Calculated properties

Formula  System  Method  Remark  Interlayer relaxation between cation layers 1 and 2 relative to the bulk (numbered from the surface, averaged over both faces) [%]  Interlayer relaxation between cation layers 2 and 3 relative to the bulk (numbered from the surface, averaged over both faces) [%]  Interlayer relaxation between cation layers 3 and 4 relative to the bulk (numbered from the surface, averaged over both faces) [%]
unsupported (001) nanosheet comprising 6 cationic layers of m-ZrO2 (P21/c)  NH-for-O exchange at a coverage of 2 per 27 Å² on each surface  r2SCAN+rVV10  not checked against measurements  -2.3  1.1  1.2
Pca2_1 HfO2 (010) slab in vacuum (6 cation layers)  c-axis polarization, substitution of 2 F for one O on both sides of the slab (1 per side, cell area 26 Å²)  r2SCAN+rVV10  not checked against measurements  -0.6  0.1  -0.5